Calculated properties

| Formula | Space group | System | Theory | Density of electronic states g(E) within roughly 0.2 eV on either side of the Fermi level [states/eV per atom] |
|---|---|---|---|---|
| Sc2VN3 | #164 | (10-10)-oriented surface, 10.5 Å film | RPBE | 0.385 |